crystal; symmetry; system; functional; result
AuPt2Hf (110); No. 123; 12.2 Å thick layer; HSE06; density of states within about 0.2 eV of the Fermi level 0.281 states/eV per atom
MnZr2Hf3 (100); No. 65; 7.3 Å thick layer; r2SCAN; density of states within about 0.2 eV of the Fermi level 1.467 states/eV per atom
TiVMo2N4; P-6m2; (11-20) surface, 4.2 Å film; r2SCAN+SOC; density of states within about 0.2 eV of the Fermi level 0.655 states/eV per atom
LaAlSi2; P-3m1; (11-20) surface, 10.4 Å film; HSE06; density of states within about 0.2 eV of the Fermi level 0.266 states/eV per atom
AgPd4Ca5 (110); No. 123; 5.0 Å thick layer; HSE06; density of states within about 0.2 eV of the Fermi level 0.331 states/eV per atom
Pd2YSi; No. 194; -; SCAN+rVV10; density of states within about 0.2 eV of the Fermi level 0.419 states/eV per atom
TiTaIr2; P4/mmm; (110) surface, 8.2 Å film; HSE06; density of states within about 0.2 eV of the Fermi level 0.640 states/eV per atom
ScSmSi; No. 139; -; HSE06; "density of states within about 0.2 eV of the Fermi level 0.260 states/eV per atom; spin polarisation near the Fermi level 56.32 %; largest spin moment on one atom 5.832 μB"